Calculated properties

Al4 Mo1 (Cm), substitutional bismuth on the aluminum site (site 1 of 7), 4.17% Bi
functional: DFT (r2SCAN)
near-Fermi-level density of states (DOS, window half-width ≈ 0.4 eV): 0.194 states/eV per atom

monoclinic Ag$_2$CuAl intermetallic (P2/m, monoclinic), neutral $\mathrm{v_{Cu}}$ defect, supercell size: 32 atoms
functional: DFT (r2SCAN)
near-Fermi-level density of states (DOS, window half-width ≈ 0.4 eV): 0.269 states/eV per atom

monoclinic sodium uranium oxide (Na$_2$UO$_3$) (C2/m, monoclinic), (0 1 0) face, 15.3 Å thick layer
functional: DFT (PBEsol)
remark: doubtful
WF: 2.36 eV

monoclinic barium calcium yttrium telluride (Ba$_2$CaYTe$_4$) (P2/m, monoclinic), $\mathrm{Ti_{Y}}$ defect, 1/4 substitution
functional: DFT (r2SCAN)
a: 8.069 angstrom
b: 4.644 angstrom
c-axis lattice parameter: 8.193 angstrom
mean distance between the dopant and its 6 nearest neighbours: 3.115 angstrom
change in cell volume per atom: -0.433 %

tetragonal Sr$_2$Ag$_4$In$_3$Al intermetallic (P$\bar{4}$m2, tetragonal), neutral $\mathrm{Al_{Ag}}$ defect (site 3 of 3), supercell size: 30 atoms
functional: r²SCAN+SOC
near-Fermi-level density of states (DOS, window half-width ≈ 0.4 eV): 0.462 states/eV per atom

tetragonal Ag$_3$Cu$_7$ intermetallic (P4mm, tetragonal)
functional: MEAM (force field)
remark: without LO-TO splitting
highest phonon wavenumber at q = 0 (without LO–TO splitting): 226 cm^-1

rhombohedral neodymium aluminum hydride (NdAlH$_6$) (R$\bar{3}$m, rhombohedral), (11$\bar{2}$0) face, 6.3 Å thick layer
functional: DFT (PBEsol)
slab thickness d between the centres of the outermost atoms: 5.505 angstrom
minimum interatomic distance: 1.702 angstrom

CdAs2 (I4122)
functional: rSCAN
calculated largest gap near E$_F$: 0.606 eV
calculated energy separation between the highest filled and lowest empty states: 0.606 eV
experimental value: band gap = 1.0 eV (approximate value, crystalline)